Simulation summary

compound & space group & method & density [g/cm³] & energy above competing phases [meV/atom] & cohesive energy [eV/atom] & states at Fermi level [per eV per atom] \\
\hline
Ba2ScIrO6 & Fm-3m, #225 & r²SCAN & 7.47 & -76 & 5.87 & 0.28 \\
TaRhGa & P-62m, #189 & r²SCAN & 12.88 & 25 & 5.96 & 0.49 \\